At the TPSS level, Pd3NiGe2Si2 (Pm) shows an electronic density of states near the Fermi level (within about 0.2 eV) of 0.274 states/eV per atom. According to r²SCAN, Be2Ir4GaAl (R-3m) (+1.6% biaxial strain in the (0001) plane, other dimensions held) has an electronic density of states near the Fermi level (within about 0.2 eV) of 0.228 states/eV per atom, a total energy per atom referenced to zero strain of 11.05 meV/atom and a half-trace of the in-plane stress tensor (compression negative) of 8.795 GPa.